DFT results

r2SCAN+rVV10 predicts that the ligand transfer F* + Al(CH3)3 → CH3* + AlF(CH3)2, which hands CH3 to a top Ga atom (originally bonded to 3 F and 2 O) on β-Ga₂O₃(010) slab with a fluorinated surface holding 11.6 F per nm² (1.37 nm² cell) (remark: this method missed its lab check on barriers; a ligand has nearly transferred in the adsorbed state; the saddle may be that of another motion; the surface is metastable, as it has a lower form) has an activation barrier (from the adsorbed state) of 0.21 eV.

harmonic transition-state theory on rev-vdW-DF2 predicts that the dissociation of adsorbed Al(CH₃CH(CH₂)CH₃)F into adsorbed Al(CH₃CH(CH₂)CH₃) and adsorbed F on the Al-terminated RuAl(100) surface (remark: this method missed its lab check on barriers) has a log10 of the forward rate constant in s⁻¹ (200 °C) of 4.6, a log10 of the forward rate constant in s⁻¹ (300 °C) of 6.1, a log10 of the forward rate constant in s⁻¹ (400 °C) of 7.2 and a log10 of the backward rate constant in s⁻¹ (300 °C, per site at unit coverages) of 10.9.

r2SCAN-D4//ωB97X-D3(BJ) predicts that the gas-phase dissociative electron attachment e⁻ + In(O)Me → InMe + O⁻ (remark: not checked against measurements) has a thermochemical threshold energy at 0 K of 2.12 eV.

DFT-PBEsol gives Al ad-cluster of 3 atoms on Cu(100) (lowest form found, unreacted with the surface) (remark: the same calculation in r2SCAN+rVV10 missed its lab check) a binding energy per atom against isolated adatoms (positive if bound) of 0.12 eV, an energy to detach one atom as an isolated adatom of 0.23 eV, an energy per atom relative to the bulk metal of -0.16 eV and a binding energy per atom against free atoms (positive if bound) of 3.96 eV.

DFT-HSE06 gives Ga on Ge's site in cristobalite-like GeSe2 (I-42d) a distance from the Ga atom to its nearest neighbour, Se (charge +1) of 2.30 Å, a displacement of the Ga atom from the lattice site (charge +1) of 0.81 Å, a distance from the Ga atom to its nearest neighbour, Se (charge -1) of 2.40 Å and a displacement of the Ga atom from the lattice site (charge -1) of 0.01 Å.

r2SCAN on r2SCAN+rVV10 geometries predicts that intact adsorbed Hf(MeCp)2Me(OMe) on amorphous SiO2 with 4.1 Si-CH3 per nm² (coverage 0.69 per nm²) (remark: one small patch, and a learned potential made the glass) has a shift of the vacuum level by the adsorbate (relative to the adsorbate-free surface) of 0.37 eV.

r2SCAN+rVV10//rev-vdW-DF2 predicts that H loss from CH₂C* to give CHC* and H* on the Si-terminated (10-11) facet of hexagonal-phase MoSi₂ (remark: the same calculation in rev-vdW-DF2 missed its lab check) has an activation barrier from the adsorbed reactant of 1.39 eV.

DFT-r2SCAN predicts that BaHg₂Tl₂ (No. 136) (r2SCAN structure) has a product ρλ of resistivity and mean free path (constant mean free path, along a) of 39.5 ×10⁻¹⁶ Ω m², a product ρλ of resistivity and mean free path (constant mean free path, along c) of 22.3 ×10⁻¹⁶ Ω m² and a product ρλ of resistivity and mean free path (constant mean free path, from the conductivity's mean over directions) of 31.4 ×10⁻¹⁶ Ω m².

DFT-r2SCAN gives an O atom (bonded to 3 In at 2.01 to 2.09 Å) in amorphous indium gallium zinc oxide with an atomic ratio of In:Ga:Zn = 3:1:2 (defect-free, quenched sample 4) (remark: such values missed their lab check; a learned potential made the glass) a quadrupole coupling C_Q of ¹⁷O of 5.50 MHz and a field-gradient asymmetry η of 0.32.

harmonic transition-state theory on rev-vdW-DF2 gives the reaction Ir(cyclo[CH2CHCHCHCHCH])* → Ir* + cyclo[CH2CHCHCHCHCH]* on Ir(111) (remark: this method missed its lab check on barriers) a log10 of the forward rate constant in s⁻¹ (200 °C) of 4.5, a log10 of the forward rate constant in s⁻¹ (300 °C) of 5.6, a log10 of the forward rate constant in s⁻¹ (400 °C) of 6.4 and a log10 of the backward rate constant in s⁻¹ (300 °C, per site at unit coverages) of 7.6.

ωB97X-D3(BJ) gives the reactant complex of the gas-phase ligand exchange MoO2Cl2 + AlH3 → MoH(O)2Cl + AlH2Cl (singlet) a Al-Cl distance (bond that the reaction forms) of 4.08 Å and a Al-Cl Mayer bond order (bond that the reaction forms) of 0.00.

ωB97X-D3(BJ) gives the transition state of the gas-phase reaction Hf(MeCp)2(CH3)2 + HOSiH2OSiH2OH → Hf(OSiH2OSiH2OH)(MeCp)(CH3)2 + MeCpH (singlet path, step 1 of 2; path: direct proton transfer from the second OH; second reactant: a molecular model of a pair of neighbouring silanols; surface modeled: silica; MeCpH: 1-methylcyclopentadiene) a magnitude of the imaginary frequency of 1064 cm-1, a Hf-O distance (additional bond between the two reactants) of 2.16 Å, a Hf-O Mayer bond order (additional bond between the two reactants) of 0.53 and a total Hirshfeld charge on the first reactant's atoms of -0.02 e.

rev-vdW-DF2 predicts that Co(0001): cyclo[C(CHCH)CHCHCHCH]* → cyclo[C(CHC)CHCHCHCH]* + H* (remark: this method missed its lab check) has an activation barrier from the adsorbed reactant of 0.47 eV.

PBEsol ΔSCF on r2SCAN+rVV10 geometries predicts that an N atom (in C8H21N2Si; bonded to H, C and Si, and to Ti of the surface; one of 2 alike) of reacted SiH2(NHtBu)2 (split into C8H21N2Si (on Si and Ti) and H (on Si)) on bare (001) surface of C54-TiSi₂ (coverage 0.64 per nm²) (remark: its lab check passed, but had no case like this; the thin slab distorts; the surface is metastable, as it has a lower form; other products may be lower) has a core-level N 1s binding energy (from the Fermi level, calibrated to one measured line) of 399.17 eV.

LAK + Boltzmann transport with a constant mean free path gives NaCl-type scandium monosulfide (r2SCAN structure) (remark: the same calculation in r2SCAN missed its lab check) an apparent carrier density from the size of the mean Hall coefficient at 295 K of 3.55 ×10²² cm⁻³ and a Hall mobility at 295 K per nm of mean free path of 2.04 cm²/(V s).

HSE06-D3(BJ)//r2SCAN+rVV10 predicts that the reaction O-H* + HfCl4 → O-HfCl3* + HCl (first ligand exchange) on hydroxylated α-Al2O3(0001), with 5.1 terminal OH and 5.1 bridging OH per nm² (1.37 nm² cell) has a calculated gap of the thin slab with its surface states (before the step) of 6.73 eV, a highest occupied level of the slab (before the step, relative to vacuum) of -8.36 eV, a lowest unoccupied level of the slab (before the step, relative to vacuum) of -1.63 eV, a calculated gap of the thin slab with its surface states (at the transition state) of 5.36 eV, a calculated gap of the thin slab with its surface states (after the step, with any gaseous product gone) of 5.81 eV and a highest occupied level of the slab (after the step, with any gaseous product gone, relative to vacuum) of -8.07 eV.